Computed values

At the LAK level, GeLi$_{2}$S$_{4}$Sn (Cm, monoclinic) (remark: doubtful) shows a hole eff. mass (directional harmonic avg.) of 0.733 m_e. At the rVV10 level, CCl$_{3}$F$_{3}$Si (C2/m, monoclinic) (uniaxially strained by +0.8% along [100]) shows a hole eff. mass (directional harmonic avg.) of 2.457 m_e, a strain energy E$_{s}$ of 0.063 meV atom⁻¹ and a uniaxial normal stress (compression negative) of 0.123 GPa. According to DFT (r2SCAN), Ag2Cr2SnS6 (C2/c) has a hole eff. mass (directional harmonic avg.) of 1.464 m_e, a max. atomic spin moment m$_{s}$ of 3.019 μB and an energy difference ΔE with respect to the C2/m arrangement having 67% dissimilar-atom pairs of -1.313 meV atom⁻¹. According to SOGGA, F$_{8}$NiSn$_{2}$Sr (P2/m, monoclinic) has a hole eff. mass (directional harmonic avg.) of 1.218 m_e and a max. atomic spin moment m$_{s}$ of 1.643 μB. According to r2SCAN+D3(BJ)-ATM, Ca$_{2}$O$_{8}$SnTi$_{2}$ (C2/m, monoclinic) (uniaxially strained by +1.5% along [001]) has a hole eff. mass (directional harmonic avg.) of 2.563 m_e, a strain energy E$_{s}$ of 1.768 meV atom⁻¹ and a uniaxial normal stress (compression negative) of 2.977 GPa. According to HSE06+D3, CB4Cl6O (R3m) (+3% shear strain between [0001] and [11-20]) (remark: doubtful) has a hole eff. mass (directional harmonic avg.) of 4.262 m_e. At the DFT (PBEsol) level, Cd$_{3}$Mg$_{2}$Se$_{4}$Te (R3m, rhombohedral) (remark: doubtful: the gap is so narrow that the bands may be inverted) shows a hole eff. mass (directional harmonic avg.) of 0.248 m_e. According to DFT (PBEsol), F$_{14}$In$_{2}$SbSc$_{3}$ (Imm2, orthorhombic) (at p = 10 GPa) (remark: doubtful) has a hole eff. mass (directional harmonic avg.) of 3.553 m_e. According to DFT (r2SCAN), Mg$_{4}$Se$_{5}$TeZn$_{2}$ (P3m1, trigonal) has a hole eff. mass (directional harmonic avg.) of 0.514 m_e. According to hybrid DFT (HSE06), Rb2TaNbO6 (Imm2) (on the lattice of K2TaNbO6) (remark: doubtful) has a hole eff. mass (directional harmonic avg.) of 1.364 m_e. According to DFT (PBEsol), CdO$_{6}$Sn$_{4}$Zn (Pm, monoclinic) (at p = 2.5 GPa) (remark: doubtful: the gap is so narrow that the bands may be inverted) has a hole eff. mass (directional harmonic avg.) of 2.068 m_e. At the DFT (PBEsol) level, In2Ga3P4As (Cm) shows a hole eff. mass (directional harmonic avg.) of 0.149 m_e. According to vdW-DF-cx, BrOSb (P4/nmm, tetragonal) (+3% (001) biaxial strain) (remark: doubtful: it relaxed to a cell whose proportions differ from the given one's by over 8%) has a hole eff. mass (directional harmonic avg.) of 0.857 m_e, a strain energy E$_{s}$ of 15.63 meV atom⁻¹ and a mean biaxial stress (tension positive) of 4.069 GPa. At the N12 level, BaGa2In2O7 (R32) (remark: doubtful) shows a hole eff. mass (directional harmonic avg.) of 6.738 m_e. At the DFT (PBEsol) level, BiBr$_{6}$CdCs (P$\bar{3}$1c, trigonal) shows a hole eff. mass (directional harmonic avg.) of 6.352 m_e. At the DFT (r2SCAN) level, GeHfO$_{8}$Sn$_{2}$ (Cmmm, orthorhombic) shows a hole eff. mass (directional harmonic avg.) of 1.662 m_e, an arithmetic mean of the Voigt and Reuss shear moduli of 108.3 GPa, an isotropic Young's modulus in the Voigt–Reuss–Hill (VRH) scheme of 279.2 GPa, a ν$_{H}$ of 0.289 and a longitudinal sound velocity v$_{l}$ (polycrystalline) of 7.012 km s⁻¹. According to DFT (PBEsol), HgS$_{4}$SnZn$_{2}$ (I$\bar{4}$2m, tetragonal) has a hole eff. mass (directional harmonic avg.) of 1.250 m_e. According to DFT (PBEsol), Zn2MoO4 (C2/c) (+2.4% uniaxial strain along [010]) has a hole eff. mass (directional harmonic avg.) of 0.316 m_e, a strain energy E$_{s}$ of 1.415 meV atom⁻¹ and a uniaxial normal stress (compression negative) of 1.671 GPa. At the hybrid DFT (HSE06) level, C$_{12}$H$_{28}$NiP$_{2}$Se$_{4}$ (P2$_{1}$/c, monoclinic) (at p = 3 GPa) (remark: doubtful) shows a hole eff. mass (directional harmonic avg.) of 4.425 m_e. At the N12 level, In$_{3}$Os (P4$_{2}$/mnm, tetragonal) shows a hole eff. mass (directional harmonic avg.) of 0.385 m_e. At the DFT (r2SCAN) level, Pb5Se4Te (P-3m1) shows a hole eff. mass (directional harmonic avg.) of 0.645 m_e. According to DFT (r2SCAN), Hf$_{3}$O$_{10}$Sr$_{4}$ (I4/mmm, tetragonal) (-1% (110) biaxial strain) has a hole eff. mass (directional harmonic avg.) of 1.371 m_e, a strain energy E$_{s}$ of 2.887 meV atom⁻¹ and a mean biaxial stress (tension positive) of -3.091 GPa. At the r2SCAN+D3(BJ) level, F$_{4}$P (P1, triclinic) (remark: doubtful) shows a hole eff. mass (directional harmonic avg.) of 6.632 m_e. At the r2SCAN+D3(BJ)-ATM level, monoclinic benzene (C$_{6}$H$_{6}$) (+3% biaxial strain in (001), no Poisson relaxation) (remark: doubtful) shows a hole eff. mass (directional harmonic avg.) of 2.847 m_e.